First-principles data

## beta-gallium sesquioxide (No. 12), Mn incorporated on the Ga sublattice (Mn_Ga), on the 4i site with 6 O neighbours at a mean 2.00 Å
HSE06 results
remark: this method missed its lab check on levels
zero phonon line (hole capture at charge 0): 2.14 eV
relaxation energy (hole capture at charge 0): 1.17 eV
mean phonon energy (hole capture at charge 0): 64 meV
lower bound on the Huang Rhys factor (hole capture at charge 0): 18.3
classical barrier to nonradiative capture (hole capture at charge 0): 0.20 eV
emission peak if radiative (hole capture at charge 0): 0.98 eV

## O vacancy near the (112̄0)-oriented 4H-SiC/SiO₂ interface, 1.7 Å into the amorphous SiO2 from interface 2, at a site bonded to 2 Si
HSE06 results
remark: one site in one model; the defect moves or rebonds away from this site
net spin moment (charge state +2): 0.00 μB
shortest distance across the vacancy, Si-Si (charge state +2): 3.48 Å

## single I-for-Si substitution in the terminating Co/Si plane of CoSi(100), I relaxes off the site
rev-vdW-DF2 results
height of I above the clean surface's top atoms: 1.39 Å
displacement of I from the lattice site: 1.67 Å
distance from I to the nearest Co: 2.55 Å
Bader charge of I: -0.21 e
largest displacement of a host atom: 0.12 Å

## CH₃N(CH₂)CH₃(ads) → CH₃N(CH₂)CH₂(ads) + H(ads) on Al-terminated RuAl(100)
harmonic transition-state theory on rev-vdW-DF2 results
remark: this method missed its lab check on barriers
log10 of the forward rate constant in s⁻¹ (200 °C): -0.4
log10 of the forward rate constant in s⁻¹ (300 °C): 1.8
log10 of the forward rate constant in s⁻¹ (400 °C): 3.4
log10 of the backward rate constant in s⁻¹ (300 °C, per site at unit coverages): 2.3

## clean molybdenum (110) surface, tricarbonyl(trimethylenemethane)ruthenium adsorbed on a full inhibitor layer of acetic acid (bound by AcOH → C2H3O* + O* + ½ H2; 3.9 per nm²), less one molecule per cell,, 1.54 nm² cell, gas at 10 Pa
transition-state theory on rev-vdW-DF2//r2SCAN+rVV10 results
remark: not checked against measurements; it binds more strongly between the inhibitors; rates may be too high at low temperature; with estimated vibrations
log10 of the equilibrium fractional coverage by the intact molecule, ignoring reactions (250 °C): -9.7

## isolated neutral Br–Te diatomic system, lowest electronic state found, spin-unrestricted
scalar-relativistic r2SCAN results
expectation value of S² (0.7 Å apart): 3.76
expectation value of S² (0.8 Å apart): 0.76
expectation value of S² (0.9 Å apart): 0.76
expectation value of S² (1 Å apart): 0.76
expectation value of S² (1.1 Å apart): 0.76
expectation value of S² (1.2 Å apart): 0.76

## tausonite (strontium titanium trioxide), H incorporated on the O sublattice (H_O)
DD-RSH-CAM results
remark: a further charge may be stable; this method missed its lab check
highest stable charge: 1 e
lowest stable charge: 0.00 e

## reaction F₃NO(g) + e⁻ → NF₃(g) + O⁻(g)
B2GP-PLYP-D3(BJ)//ωB97X-D3(BJ) results
remark: not checked against measurements
thermochemical threshold energy at 0 K: 1.51 eV

## ferroelectric o-phase (Pca21) Hf₀.₅Zr₀.₅O₂ (001) layer between two grounded Mo (110) contacts, 8 cation planes thick, ordered alloy, bcc Mo strained to fit the film, abrupt single-domain model, polarization counted from cubic fluorite, with La in place of all the outermost cations and 1/2 O removed for each outermost cation at its top interface, polarized away from the top interface
r2SCAN+rVV10 results
remark: not checked against measurements
out-of-plane electric field in the film (negative if it opposes the polarization): -4.5 MV/cm

## reaction Ti(CH3CH(CH3)O)* → Ti* + CH3CH(CH3)O* on Si-terminated C49-TiSi2(021) (axes a < c < b)
r2SCAN+rVV10//rev-vdW-DF2 results
remark: this method puts whole depositions too far uphill
reaction energy (each species adsorbed separately): 0.39 eV

## gas-phase reaction Cu(P(CH3)3)(acac) → Cu(acac) + P(CH3)3, acac: acetylacetonate
rev-vdW-DF2//PBE0-D3(BJ) results
remark: not checked against measurements
reaction enthalpy at 298 K: 175.6 kJ/mol

## amorphous indium gallium zinc oxide with an atomic ratio of In:Ga:Zn = 2:1:3, Zn atom (neighbours O at 1.92, 2.09 and 2.13 Å; H at 1.54 Å; nearest metal Zn at 3.04 Å; 1.54 Å from the defect) at an O vacancy holding one H (charge -1; as H on metal; the missing O was bonded to 1 In, 2 Ga and 1 Zn; nearest metals Ga at 1.3 Å, In at 1.7 Å, Zn at 2.7 Å, Ga at 3.1 Å and Zn at 3.3 Å)
r2SCAN results
remark: not checked against measurements; a learned potential made the glass; metals trap two of the electrons, and in HSE06 such forms are almost never as stable as charge +1; without the cell's charged background, about 0.2 eV higher per unit of positive charge; with the core hole its sign may differ
initial-state Zn 1s binding-energy shift (relative to its element's mean in the defect-free film): 0.29 eV
initial-state Zn 1s binding-energy shift (relative to the same atom without the defect): 0.36 eV